Within r2SCAN, amorphous indium gallium zinc oxide with In:Ga:Zn = 3:1:2 (remark: a learned potential made the glass) is found to have an ion-clamped dielectric constant of 4.28 and a density of 6.19 g/cm³.